{"compound": "La2Cu2In", "space_group": "P4/mbm", "method": "DFT-r2SCAN", "absolute value of eQV_zz/h at the copper nucleus [MHz]": 30.5, "max. NQR freq. (Cu) [MHz]": 15.4, "electric field gradient Vzz at In [×10²¹ V/m²]": 7.83, "asymmetry parameter of the electric field gradient at In": 0.00, "absolute value of eQV_zz/h at the indium nucleus [MHz]": 146, "max. NQR freq. (In) [MHz]": 24.4}
{"compound": "BiCd3GaO6", "space_group": "R3m", "method": "DFT-r2SCAN", "absolute value of eQV_zz/h at the gallium nucleus [MHz]": 62.8, "max. NQR freq. (Ga) [MHz]": 31.4}
{"compound": "Y3FeIn3Ge2", "space_group": "P-62m", "method": "DFT-r2SCAN", "absolute value of eQV_zz/h at the indium nucleus [MHz]": 254, "max. NQR freq. (In) [MHz]": 42.3, "electric field gradient Vzz at Ge [×10²¹ V/m²]": -8.48, "asymmetry parameter of the electric field gradient at Ge": 0.00, "absolute value of eQV_zz/h at the germanium nucleus [MHz]": 40.2, "max. NQR freq. (Ge) [MHz]": 6.70}
{"compound": "CsK2ZnH5", "space_group": "I4/mcm", "method": "DFT-r2SCAN", "absolute value of eQV_zz/h at the potassium nucleus [MHz]": 2.13, "max. NQR freq. (K) [MHz]": 1.07, "electric field gradient Vzz at Zn [×10²¹ V/m²]": -1.29, "asymmetry parameter of the electric field gradient at Zn": 0.00, "absolute value of eQV_zz/h at the zinc nucleus [MHz]": 3.81, "max. NQR freq. (Zn) [MHz]": 1.14}
{"compound": "CaNiGa", "space_group": "P4/nmm", "method": "DFT-r2SCAN", "absolute value of eQV_zz/h at the nickel nucleus [MHz]": 3.72, "max. NQR freq. (Ni) [MHz]": 1.86, "electric field gradient Vzz at Ga [×10²¹ V/m²]": 2.35, "asymmetry parameter of the electric field gradient at Ga": 0.00, "absolute value of eQV_zz/h at the gallium nucleus [MHz]": 9.72, "max. NQR freq. (Ga) [MHz]": 4.86}
{"compound": "Hf2Mn2Ga", "space_group": "P4/mbm", "method": "DFT-r2SCAN", "absolute value of eQV_zz/h at the manganese nucleus [MHz]": 14.2, "max. NQR freq. (Mn) [MHz]": 4.17, "electric field gradient Vzz at Ga [×10²¹ V/m²]": 7.19, "asymmetry parameter of the electric field gradient at Ga": 0.00, "absolute value of eQV_zz/h at the gallium nucleus [MHz]": 29.7, "max. NQR freq. (Ga) [MHz]": 14.9}
{"compound": "SrMgCr2O8", "space_group": "P-3m1", "method": "DFT-r2SCAN", "absolute value of eQV_zz/h at the magnesium nucleus [MHz]": 3.15, "max. NQR freq. (Mg) [MHz]": 0.944, "electric field gradient Vzz at Cr [×10²¹ V/m²]": 1.64, "asymmetry parameter of the electric field gradient at Cr": 0.00, "absolute value of eQV_zz/h at the chromium nucleus [MHz]": 5.94, "max. NQR freq. (Cr) [MHz]": 2.97}
{"compound": "MgAu2Zn", "space_group": "I-4m2", "method": "DFT-r2SCAN", "absolute value of eQV_zz/h at the zinc nucleus [MHz]": 1.91, "max. NQR freq. (Zn) [MHz]": 0.572}
{"compound": "Sr2Pt2Ga", "space_group": "C2/c", "method": "DFT-r2SCAN", "absolute value of eQV_zz/h at the gallium nucleus [MHz]": 17.0, "max. NQR freq. (Ga) [MHz]": 8.58}
{"compound": "CaInMoF6", "space_group": "P-31c", "method": "r2SCAN+U", "absolute value of eQV_zz/h at the indium nucleus [MHz]": 15.2, "max. NQR freq. (In) [MHz]": 2.54, "electric field gradient Vzz at Mo [×10²¹ V/m²]": 2.12, "asymmetry parameter of the electric field gradient at Mo": 0.00, "absolute value of eQV_zz/h at the molybdenum nucleus [MHz]": 1.13, "max. NQR freq. (Mo) [MHz]": 0.339}
{"compound": "PdV2Te6", "space_group": "C2/m", "method": "r2SCAN+rVV10", "absolute value of eQV_zz/h at the vanadium nucleus [MHz]": 2.70, "max. NQR freq. (V) [MHz]": 0.560}
{"compound": "Sc2ZrZn", "space_group": "P4/mmm", "method": "DFT-r2SCAN", "absolute value of eQV_zz/h at the zirconium nucleus [MHz]": 0.213, "max. NQR freq. (Zr) [MHz]": 0.064, "electric field gradient Vzz at Zn [×10²¹ V/m²]": -1.93, "asymmetry parameter of the electric field gradient at Zn": 0.00, "absolute value of eQV_zz/h at the zinc nucleus [MHz]": 5.69, "max. NQR freq. (Zn) [MHz]": 1.71}
{"compound": "YPt7Sn2Ge2", "space_group": "I4/mmm", "method": "DFT-r2SCAN", "absolute value of eQV_zz/h at the germanium nucleus [MHz]": 41.8, "max. NQR freq. (Ge) [MHz]": 6.97}
{"compound": "Nb2NiSe2S4", "space_group": "C2/m", "method": "r2SCAN+rVV10", "absolute value of eQV_zz/h at the niobium nucleus [MHz]": 31.8, "max. NQR freq. (Nb) [MHz]": 4.91, "electric field gradient Vzz at Se [×10²¹ V/m²]": -4.06, "asymmetry parameter of the electric field gradient at Se": 0.81}
{"compound": "BiPtGaO6", "space_group": "P-31c", "method": "DFT-r2SCAN", "absolute value of eQV_zz/h at the gallium nucleus [MHz]": 6.35, "max. NQR freq. (Ga) [MHz]": 3.18, "electric field gradient Vzz at O [×10²¹ V/m²]": -14.0, "asymmetry parameter of the electric field gradient at O": 0.70, "absolute value of eQV_zz/h at the oxygen nucleus [MHz]": 8.65, "max. NQR freq. (O) [MHz]": 2.41}
{"compound": "Mg6ZnAl", "space_group": "P-6m2", "method": "DFT-r2SCAN", "absolute value of eQV_zz/h at the aluminum nucleus [MHz]": 0.676, "max. NQR freq. (Al) [MHz]": 0.203}
{"compound": "ScGaAl", "space_group": "P-6m2", "method": "DFT-r2SCAN", "absolute value of eQV_zz/h at the gallium nucleus [MHz]": 27.8, "max. NQR freq. (Ga) [MHz]": 13.9, "electric field gradient Vzz at Al [×10²¹ V/m²]": 1.12, "asymmetry parameter of the electric field gradient at Al": 0.00, "absolute value of eQV_zz/h at the aluminum nucleus [MHz]": 3.98, "max. NQR freq. (Al) [MHz]": 1.19}
{"compound": "MgNiIr2", "space_group": "C2/m", "method": "DFT-r2SCAN", "absolute value of eQV_zz/h at the nickel nucleus [MHz]": 6.08, "max. NQR freq. (Ni) [MHz]": 3.15}
{"compound": "CaPd2Al4", "space_group": "P4_2/mnm", "method": "DFT-r2SCAN", "absolute value of eQV_zz/h at the palladium nucleus [MHz]": 65.4, "max. NQR freq. (Pd) [MHz]": 17.3, "electric field gradient Vzz at Al [×10²¹ V/m²]": 1.74, "asymmetry parameter of the electric field gradient at Al": 0.25, "absolute value of eQV_zz/h at the aluminum nucleus [MHz]": 6.17, "max. NQR freq. (Al) [MHz]": 1.83}
{"compound": "AlTi4N2S", "space_group": "P-6m2", "method": "DFT-r2SCAN", "absolute value of eQV_zz/h at the nitrogen nucleus [MHz]": 0.082, "max. NQR freq. (N) [MHz]": 0.062, "electric field gradient Vzz at S [×10²¹ V/m²]": 3.66, "asymmetry parameter of the electric field gradient at S": 0.00, "absolute value of eQV_zz/h at the sulfur nucleus [MHz]": 6.14, "max. NQR freq. (S) [MHz]": 3.07}
{"compound": "Sc5Ni2PtIn2", "space_group": "P4/mbm", "method": "DFT-r2SCAN", "absolute value of eQV_zz/h at the indium nucleus [MHz]": 110, "max. NQR freq. (In) [MHz]": 18.1}
{"compound": "Na4LiCoF8", "space_group": "Cmmm", "method": "r2SCAN+U", "absolute value of eQV_zz/h at the lithium nucleus [MHz]": 0.234, "max. NQR freq. (Li) [MHz]": 0.121, "electric field gradient Vzz at Co [×10²¹ V/m²]": 21.4, "asymmetry parameter of the electric field gradient at Co": 0.18, "absolute value of eQV_zz/h at the cobalt nucleus [MHz]": 217, "max. NQR freq. (Co) [MHz]": 46.4}
{"compound": "Ti2Pd2Zn3", "space_group": "C2/m", "method": "DFT-r2SCAN", "absolute value of eQV_zz/h at the palladium nucleus [MHz]": 95.9, "max. NQR freq. (Pd) [MHz]": 27.0}
{"compound": "Cs3MoCl6", "space_group": "P-31c", "method": "r2SCAN+U+rVV10", "absolute value of eQV_zz/h at the chlorine nucleus [MHz]": 20.9, "max. NQR freq. (Cl) [MHz]": 10.4}
{"compound": "LaTiSbO6", "space_group": "P312", "method": "DFT-r2SCAN", "absolute value of eQV_zz/h at the titanium nucleus [MHz]": 7.04, "max. NQR freq. (Ti) [MHz]": 1.51, "electric field gradient Vzz at Sb [×10²¹ V/m²]": 1.67, "asymmetry parameter of the electric field gradient at Sb": 0.00, "absolute value of eQV_zz/h at the antimony nucleus [MHz]": 21.9, "max. NQR freq. (Sb) [MHz]": 6.56}
{"compound": "Co2NiZn8", "space_group": "Immm", "method": "DFT-r2SCAN", "absolute value of eQV_zz/h at the nickel nucleus [MHz]": 8.43, "max. NQR freq. (Ni) [MHz]": 4.23}
{"compound": "Na4BaBi2", "space_group": "R-3m", "method": "r2SCAN+rVV10", "absolute value of eQV_zz/h at the bismuth nucleus [MHz]": 68.6, "max. NQR freq. (Bi) [MHz]": 11.4}
{"compound": "SbNS2Cl8", "space_group": "P21/c", "method": "r2SCAN+rVV10", "absolute value of eQV_zz/h at the nitrogen nucleus [MHz]": 3.99, "max. NQR freq. (N) [MHz]": 3.05}
{"compound": "NaPdHg", "space_group": "Imma", "method": "DFT-r2SCAN", "absolute value of eQV_zz/h at the palladium nucleus [MHz]": 131, "max. NQR freq. (Pd) [MHz]": 38.7}
{"compound": "delafossite AgRhO2", "method": "DFT-r2SCAN", "absolute value of eQV_zz/h at the oxygen nucleus [MHz]": 0.771, "max. NQR freq. (O) [MHz]": 0.231}
{"compound": "Zr2Pd2Zn", "space_group": "P4/mbm", "method": "DFT-r2SCAN", "absolute value of eQV_zz/h at the palladium nucleus [MHz]": 166, "max. NQR freq. (Pd) [MHz]": 49.7, "electric field gradient Vzz at Zn [×10²¹ V/m²]": 3.77, "asymmetry parameter of the electric field gradient at Zn": 0.00, "absolute value of eQV_zz/h at the zinc nucleus [MHz]": 11.1, "max. NQR freq. (Zn) [MHz]": 3.34}
{"compound": "YCr(BO3)2", "space_group": "R-3", "method": "r2SCAN+U", "absolute value of eQV_zz/h at the oxygen nucleus [MHz]": 3.91, "max. NQR freq. (O) [MHz]": 1.05}